Calculations on LiBiO₃ [Pnna, no. 52] (element: O) with DFT-r2SCAN yield an energy to create one oxygen vacancy on a crystal facet of -0.41 eV.
With r2SCAN+U, we obtain for FeAuO₃ [Pnma, no. 62] (element: O) an energy to create one oxygen vacancy on a crystal facet of 1.08 eV.
With r2SCAN+U, we obtain for Na₂NiO₃ [Fddd, no. 70] (element: O, face: (1 0 3)) an energy to create one oxygen vacancy on a crystal facet of 0.76 eV.
With r2SCAN+U, we obtain for Ba₃FeW₂O₁₂ [C2/c, no. 15] (element: O) an energy to create one oxygen vacancy on a crystal facet of 0.53 eV.
With r2SCAN+U, we obtain for CuVO₄ [C2/c, no. 15] (element: O) an energy to create one oxygen vacancy on a crystal facet of -0.90 eV.
With DFT-r2SCAN, we obtain for Zn2NiO4 [P4122] (element: O) an energy to create one oxygen vacancy on a crystal facet of 0.43 eV.
With r2SCAN+U, we obtain for CrTi₁₇O₃₆ [Cm, no. 8] (element: O) an energy to create one oxygen vacancy on a crystal facet of 2.95 eV.
Calculations on PbZnIn₄V₆O₂₄ [C2/m, no. 12] (element: O) with r2SCAN+U yield an energy to create one oxygen vacancy on a crystal facet of -0.20 eV.
With r2SCAN+U, we obtain for distorted inverse spinel LiCuVO₄ (element: O) an energy to create one oxygen vacancy on a crystal facet of 3.59 eV.
With r2SCAN+U, we obtain for NiO₂ [Fd-3m, no. 227] (element: O) an energy to create one oxygen vacancy on a crystal facet of 0.98 eV.
With r2SCAN+U, we obtain for B-V2O5 [C2/c] (element: O, face: (1 0 0)) an energy to create one oxygen vacancy on a crystal facet of 1.30 eV.
Calculations on LiLa2MoO6 [P21/c] (element: O) with r2SCAN+U yield an energy to create one oxygen vacancy on a crystal facet of 4.25 eV.
With r2SCAN+U, we obtain for CoVO4 [C2/m] an energy to create one oxygen vacancy on a crystal facet of 0.44 eV.
With DFT-r2SCAN, we obtain for LaBiO₄ [P2₁/c, no. 14] (element: O, face: (1 0 0)) an energy to create one oxygen vacancy on a crystal facet of 1.23 eV.
With DFT-r2SCAN, we obtain for MgFe₂O₄ [P4₁22, no. 91] (element: O) an energy to create one oxygen vacancy on a crystal facet of 3.42 eV.
With r2SCAN+U, we obtain for Ba2CaCrO6 [Fm-3m] (element: O, face: (2 1 0)) an energy to create one oxygen vacancy on a crystal facet of -0.05 eV.
With r2SCAN+U with 4 eV on Ni, we obtain for Li2NiO3 [C2/m] (element: O, u: Ni 4) an energy to create one oxygen vacancy on a crystal facet of 0.09 eV.
With r2SCAN+U, we obtain for Sr₃CrO₅ [P4/ncc, no. 130] (element: O) an energy to create one oxygen vacancy on a crystal facet of 3.48 eV.
Calculations on TlY₂BiO₇ [P-1, no. 2] (element: O) with DFT-r2SCAN yield an energy to create one oxygen vacancy on a crystal facet of 0.81 eV.
Calculations on Bi5Nb2O12 [C2/m] with DFT-r2SCAN yield an energy to create one oxygen vacancy on a crystal facet of 3.49 eV.
With r2SCAN+U, we obtain for Sr₂FeScO₅ [Pmc2₁, no. 26] (element: O) an energy to create one oxygen vacancy on a crystal facet of 3.70 eV.
Calculations on NaBiO₃ [Pn-3, no. 201] with DFT-r2SCAN yield an energy to create one oxygen vacancy on a crystal facet of -0.24 eV.
With r2SCAN+U, we obtain for MnGeO4 [Cmmm] (element: O) an energy to create one oxygen vacancy on a crystal facet of 1.40 eV.
Calculations on FeTi4Sn3O16 [C2/m] (element: O) with r2SCAN+U yield an energy to create one oxygen vacancy on a crystal facet of -0.30 eV.
Calculations on Fe₉O₁₄ [P2₁/c, no. 14] (element: O, face: (0 1 1)) with r2SCAN+U yield an energy to create one oxygen vacancy on a crystal facet of 0.32 eV.
Calculations on perovskite CdVO3 [Pnma] (element: O, face: (0 1 0)) with r2SCAN+U yield an energy to create one oxygen vacancy on a crystal facet of 2.83 eV.
With r2SCAN+U, we obtain for Mg₂VO₄ [I4₁/amd, no. 141] an energy to create one oxygen vacancy on a crystal facet of 4.91 eV.